Computed values

1. amorphous SiO<sub>2</sub> with 4.1 OH per 100 Å² of surface, HfCl4 adsorbed on a full inhibitor layer of (dimethylamino)dimethyl(octyl)silane (bound by SiMe2(nOct)(NMe2) + H* → SiC10H23* + C2H7N; 2.8 per nm²), 1.45 nm² cell, gas at 10 Pa: transition-state theory on optB88-vdW//r2SCAN+rVV10 (remark: not checked against measurements; one patch of a glass that a learned potential made; the slab has a lower form; with estimated vibrations) log10 of the equilibrium site occupancy (fraction of sites) by the intact molecule at 250 °C, neglecting reactions -5.5
2. wurtzite CoO(0001) with 5.7 bridging OH per nm² (a model of native cobalt oxide), tricarbonyl(trimethylenemethane)ruthenium adsorbed on a full inhibitor layer of aniline (bound by aniline + OH* → C6H6N* + H2O; 3.6 per nm²), less one molecule per cell,, 1.40 nm² cell, gas at 10 Pa: transition-state theory on rev-vdW-DF2//r2SCAN+rVV10 (remark: not checked against measurements; this method nearly closes the oxide's gap; with estimated vibrations) log10 of the equilibrium site occupancy (fraction of sites) by the intact molecule at 250 °C, neglecting reactions -9.0
3. clean TiN(100) surface, H2 adsorbed on a full inhibitor layer of butanal (bound by butanal → C4H7O* + ½ H2; 5.6 per nm²), 1.78 nm² cell, gas at 10 Pa: transition-state theory on optB88-vdW//r2SCAN+rVV10 (remark: r2SCAN+rVV10 missed its lab check on layers' densities and losses) log10 of the equilibrium site occupancy (fraction of sites) by the intact molecule at 250 °C, neglecting reactions -10.1
4. amorphous HfO<sub>2</sub> with 6.7 OH per 100 Å² of surface, H2O adsorbed on a full inhibitor layer of CF3COOH (bound by CF3COOH + OH* → C2O2F3* + H2O; 4.2 per nm²), 1.19 nm² cell, gas at 10 Pa: transition-state theory on rev-vdW-DF2//r2SCAN+rVV10 (remark: r2SCAN+rVV10 missed its lab check on layers' densities and losses; one patch of a glass that a learned potential made) log10 of the equilibrium site occupancy (fraction of sites) by the intact molecule at 250 °C, neglecting reactions -2.3
5. hydroxylated rutile SnO<sub>2</sub>(110) with terminal and bridging OH at 4.7 and 4.7 per nm² respectively, MoOCl4 adsorbed, 1.29 nm² cell, gas at 10 Pa: transition-state theory on rev-vdW-DF2//r2SCAN+rVV10 (remark: not checked against measurements; a lower, reacted state exists; includes a surface proton's move; sensitive to the slab's thickness) log10 of the equilibrium site occupancy (fraction of sites) by the intact molecule at 250 °C, neglecting reactions -5.0
6. bare Mo(110), MoOF4 adsorbed on a full inhibitor layer of acetic acid (bound by AcOH → C2H3O* + O* + ½ H2; 3.9 per nm²), 1.54 nm² cell, gas at 10 Pa: transition-state theory on optB88-vdW//r2SCAN+rVV10 (remark: not checked against measurements; with estimated vibrations) log10 of the equilibrium site occupancy (fraction of sites) by the intact molecule at 400 °C, neglecting reactions -1.7
7. bare W(110) surface, isopropoxodimethylaluminium adsorbed on a full inhibitor layer of aniline (bound by aniline → C6H6N* + ½ H2; 2.7 per nm²), 1.48 nm² cell, gas at 10 Pa: transition-state theory on rev-vdW-DF2//r2SCAN+rVV10 (remark: not checked against measurements; with estimated vibrations) log10 of the equilibrium site occupancy (fraction of sites) by the intact molecule at 250 °C, neglecting reactions -5.3
8. bare Cu(100) surface, tetrakis(dimethylamido)hafnium adsorbed on a full inhibitor layer of butanethiol (bound by BuSH → C4H9S* + ½ H2; 5.9 per nm²), 1.01 nm² cell, gas at 10 Pa: transition-state theory on rev-vdW-DF2//r2SCAN+rVV10 (remark: not checked against measurements; with estimated vibrations) log10 of the equilibrium site occupancy (fraction of sites) by the intact molecule at 250 °C, neglecting reactions -10.2
9. bare Ru(0001), tricarbonyl(trimethylenemethane)ruthenium adsorbed on a full inhibitor layer of 1-octanethiol (bound by OctSH → C8H17S* + ½ H2; 5.7 per nm²), less one molecule per cell,, 1.57 nm² cell, gas at 10 Pa: transition-state theory on rev-vdW-DF2//r2SCAN+rVV10 (remark: not checked against measurements; the reference layer relaxed to a lower form; with estimated vibrations) log10 of the equilibrium site occupancy (fraction of sites) by the intact molecule at 250 °C, neglecting reactions -11.7
10. amorphous Al<sub>2</sub>O<sub>3</sub> with 7.2 OH per 100 Å² of surface, Mo(CO)6 adsorbed on a full inhibitor layer of trimethoxy(phenyl)silane (bound by SiPh(OMe)3 + H* → SiC8H11O2* + CH4O; 1.8 per nm²), less one molecule per cell,, 1.11 nm² cell, gas at 10 Pa: transition-state theory on HSE06-D3(BJ)//r2SCAN+rVV10 (remark: not checked against measurements; one patch of a glass that a learned potential made; the slab has a lower form; with estimated vibrations) log10 of the equilibrium site occupancy (fraction of sites) by the intact molecule at 250 °C, neglecting reactions -5.3
11. Si(100)-(2×1), with one H on each dimer atom, carrying the product of Mo(MeCp)(CO)2(NO) → Mo(MeCp)(CO)(NO)* + CO, H2 adsorbed, 1.18 nm² cell, gas at 10 Pa: transition-state theory on rev-vdW-DF2//r2SCAN+rVV10 (remark: not checked against measurements) log10 of the equilibrium site occupancy (fraction of sites) by the intact molecule at 250 °C, neglecting reactions -6.9
12. OH-terminated disordered RuO<sub>2</sub> layer on Ru(0001) at 3.8 OH/nm², modelling native ruthenium oxide, bis(ethylcyclopentadienyl)ruthenium adsorbed on a full inhibitor layer of butylphosphonic acid (bound by BuPO3H2 + OH* → PC4H10O3* + H2O; 3.8 per nm²), 1.57 nm² cell, gas at 10 Pa: transition-state theory on rev-vdW-DF2//r2SCAN+rVV10 (remark: not checked against measurements; its electronic state is in doubt; one patch of a glass that a learned potential made; with estimated vibrations) log10 of the equilibrium site occupancy (fraction of sites) by the intact molecule at 250 °C, neglecting reactions -8.0